When an O vacancy near the interface of amorphous HfO2 on amorphous In3GaZn2O8 (0.5 Å into the amorphous In3GaZn2O8 from interface 1, at a site bonded to 1 Ga + 1 Hf + 1 Zn) is calculated with TASK (remark: one site in one model; the glass itself may hold the carrier; a lower structure may be missing; the same calculation in HSE06 missed its lab check), the transition level above valence band of amorphous In3GaZn2O8 (+2/0) is 0.96 eV.
When In vacancy in the vicinity of the a-In<sub>3</sub>GaZn<sub>2</sub>O<sub>8</sub>/a-Al<sub>2</sub>O<sub>3</sub> interface (z = 2.3 Å into amorphous In<sub>3</sub>GaZn<sub>2</sub>O<sub>8</sub>, with z = 0 at interface 1) is calculated with HISS (remark: one site in one model; a metastable level in HSE06; the glass itself may hold the carrier; includes a wider rearrangement of the stack; the same calculation in HSE06 missed its lab check), the transition level above valence band of amorphous In3GaZn2O8 (-1/-2) is 2.74 eV and the transition level above valence band of amorphous In3GaZn2O8 (-2/-3) is 2.51 eV.